1. Ga4PAs2Sb (P-4m2): WC formation energy -0.26 eV atom⁻¹
2. HfZnO3 (R-3): r²SCAN+rVV10 formation energy -2.87 eV atom⁻¹
3. AgCu2GaO4 (I-42m): SevenNet-0 (machine-learned potential) formation energy -0.80 eV atom⁻¹
4. Sr4SeS2Te (Pmmm): PET-MAD-S 1.6 (machine-learned potential) formation energy -2.32 eV atom⁻¹
5. AuY2Mg (P4/mmm): DFT-PBEsol formation energy -0.49 eV atom⁻¹
6. In2BiSbTe6 (Pm): DFT (LDA) formation energy -0.22 eV atom⁻¹
7. Zn2Ni6N (Fm-3m): r²SCAN+rVV10 formation energy -0.19 eV atom⁻¹
8. InScS2 (P63/mmc): DFT-PBEsol formation energy -1.36 eV atom⁻¹
9. TlY2CsTe4 (P-6m2): DFT-PBEsol formation energy -1.21 eV atom⁻¹
10. Li2PbGeTe3Se (Cm): optPBE-vdW formation energy -0.56 eV atom⁻¹
11. IrRuTiMg (F-43m): DFT-PBEsol formation energy -0.51 eV atom⁻¹
12. Ru3As2 (P-3m1): RPA@r²SCAN formation energy -0.10 eV atom⁻¹
13. ZnCo4V3 (R-3m): r²SCAN+rVV10 formation energy -0.16 eV atom⁻¹
14. Rb2TeCl4I2 (I4/m): DFT-HSE06 (remark: doubtful: it includes the strain energy of another functional's geometry) formation energy -1.17 eV atom⁻¹
15. AuAs (Imma): PBEsol+D3(BJ) (remark: doubtful: it includes the strain energy of another functional's geometry) formation energy 0.11 eV atom⁻¹
16. In2Cu2SSe3 (C2): PET-MAD-S 1.6 (machine-learned potential) formation energy -0.58 eV atom⁻¹
17. WInAlO6 (P312): DFT-PBEsol formation energy -2.20 eV atom⁻¹
18. Cu6AgPt (P4/mmm): AM05 formation energy -0.04 eV atom⁻¹
19. PtHfS2Se2 (C2/m): rVV10 formation energy -0.89 eV atom⁻¹
20. ordered AlP0.5Sb0.5 (Cm): PET-OMAD-S (machine-learned potential) formation energy -0.30 eV atom⁻¹
21. Pt5Ag3 (Amm2): DFT-PBEsol formation energy 0.07 eV atom⁻¹
22. Cs2K2BeBi2 (R-3m): optB88-vdW (remark: doubtful: it includes the strain energy of another functional's geometry) formation energy -0.36 eV atom⁻¹
23. InZnSr4 (P4/mmm): AM05 formation energy -0.21 eV atom⁻¹
24. GaAl3Rh6Fe2 (I4mm): DFT-r2SCAN formation energy -0.79 eV atom⁻¹